Calculated properties

compound; space group; case; method; result
La2SnAs; R-3m; -; r²SCAN; "surface energy for the energetically favored orientation and termination 0.50 J m-2; work function of the most stable termination of the lowest-energy surface 2.33 eV"
Fe6Ge5; C2/m; (111) surface, slab: large; r²SCAN; O adsorption energy (r2SCAN) 0.096 eV
Pb4Bi2Se7; R-3m; -; r²SCAN; formation enthalpy -0.58 eV per atom
ZnRuO4; P2/c; -; r2SCAN+U; "shear modulus G 60 GPa; Young modulus 161 GPa"